DFT results

ordered AlAs<sub>0.4</sub>P<sub>0.6</sub> in R3m, rhombohedral, -0.75% biaxial strain in the (0001) plane
functional: r2SCAN
lowest optical phonon at the zone centre (negative if imaginary): 63.74 cm⁻¹
mean electronic relative permittivity: 7.641
long-wavelength refractive index (mean over directions): 2.764
birefringence (extraordinary less ordinary index): 0.013

Fr<sub>3</sub>CsBr<sub>4</sub>F<sub>4</sub> in Amm2, orthorhombic
functional: HSE06
lowest optical phonon at the zone centre (negative if imaginary): 29.02 cm⁻¹

Cd<sub>2</sub>SiTe<sub>4</sub> in I-42m, tetragonal
functional: MACE-MPA-0+D3(BJ) (machine-learned potential)
lowest optical phonon at the zone centre (negative if imaginary): 44.16 cm⁻¹

HP1-silicon disulfide
functional: LDA
lowest optical phonon at the zone centre (negative if imaginary): 82.63 cm⁻¹

CaScLi<sub>2</sub>Ga<sub>2</sub> in P-3m1, trigonal, on the lattice of CaScCu2Ga2
functional: PBEsol
lowest optical phonon at the zone centre (negative if imaginary): 119.2 cm⁻¹

Si<sub>2</sub>MoVN<sub>4</sub> in P3m1, trigonal
functional: PBEsol
lowest optical phonon at the zone centre (negative if imaginary): -35.15 cm⁻¹

RbLi2PBr6 in R-3
functional: r2SCAN
lowest optical phonon at the zone centre (negative if imaginary): 42.75 cm⁻¹
mean electronic relative permittivity: 3.386
long-wavelength refractive index (mean over directions): 1.840
birefringence (extraordinary less ordinary index): -0.253

Cr<sub>3</sub>Co<sub>4</sub>Zn in R-3m, rhombohedral
functional: PBEsol
lowest optical phonon at the zone centre (negative if imaginary): 128.9 cm⁻¹

Cs2AgAuTe2 in P-6m2, +1% uniaxial strain along [0001], other dimensions held
functional: r2SCAN
lowest optical phonon at the zone centre (negative if imaginary): 29.83 cm⁻¹

Pb<sub>3</sub>GeO in Imma, orthorhombic
functional: r2SCAN
lowest optical phonon at the zone centre (negative if imaginary): -157.7 cm⁻¹

cobalt carbodiimide in P6<sub>3</sub>/mmc, hexagonal, -2% biaxial strain in the (0001) plane
functional: PBEsol
lowest optical phonon at the zone centre (negative if imaginary): 85.77 cm⁻¹

Cu<sub>2</sub>ZnSnSeTe<sub>3</sub> in Cm, monoclinic
functional: PBEsol
lowest optical phonon at the zone centre (negative if imaginary): 49.97 cm⁻¹

MgGeO3 in P21/m, +1.2% biaxial strain in the (001) plane
functional: SevenNet-0+D3(BJ) (machine-learned potential)
lowest optical phonon at the zone centre (negative if imaginary): 83.23 cm⁻¹

TiV<sub>2</sub>Ru in F-43m, cubic, at 9 GPa
functional: AM05
lowest optical phonon at the zone centre (negative if imaginary): 240.4 cm⁻¹

KInCl<sub>3</sub> in R3, rhombohedral
functional: r2SCAN
lowest optical phonon at the zone centre (negative if imaginary): 50.97 cm⁻¹
mean electronic relative permittivity: 3.119
long-wavelength refractive index (mean over directions): 1.766

Y<sub>2</sub>Pt<sub>3</sub>Cu in R-3m, rhombohedral
functional: PBEsol
lowest optical phonon at the zone centre (negative if imaginary): 45.15 cm⁻¹
resistivity from phonons at 300 K (in the basal plane): 33.55 μΩ cm
resistivity from phonons at 300 K (along c): 17.81 μΩ cm
electron-phonon coupling constant λ: 0.325
electrons' mean free path at 300 K: 5.946 nm

ordered MgSe<sub>0.125</sub>S<sub>0.125</sub>Te<sub>0.75</sub> in Pm, monoclinic
functional: PET-MAD-S 1.6+D3(BJ) (machine-learned potential)
lowest optical phonon at the zone centre (negative if imaginary): 42.16 cm⁻¹

Ni9CdIn2 in P-3m1, on the lattice of Pt9CdIn2
functional: MACE-MPA-0 (machine-learned potential)
lowest optical phonon at the zone centre (negative if imaginary): -90.73 cm⁻¹

Zn<sub>2</sub>GeTe<sub>4</sub> in I-42m, tetragonal
functional: rev-vdW-DF2
lowest optical phonon at the zone centre (negative if imaginary): 45.31 cm⁻¹

Th2NAsO in P3m1, +0.5% biaxial strain in the (0001) plane
functional: r²SCAN+D3(BJ)-ATM
lowest optical phonon at the zone centre (negative if imaginary): 91.63 cm⁻¹
mean electronic relative permittivity: 8.603
long-wavelength refractive index (mean over directions): 2.933

PdAuZn in I4mm, tetragonal, +2.25% biaxial strain in the (001) plane, other dimensions held
functional: r2SCAN
lowest optical phonon at the zone centre (negative if imaginary): 79.14 cm⁻¹

BaMg<sub>2</sub>H<sub>6</sub> in P4/mmm, tetragonal
functional: r2SCAN
lowest optical phonon at the zone centre (negative if imaginary): 146.9 cm⁻¹

MgTiSe3 in R-3, on the lattice of MgSiSe3
functional: r2SCAN
lowest optical phonon at the zone centre (negative if imaginary): 78.66 cm⁻¹

Ag4Zn2Ge in Cmmm
functional: PET-OMat-S (machine-learned potential)
lowest optical phonon at the zone centre (negative if imaginary): 45.28 cm⁻¹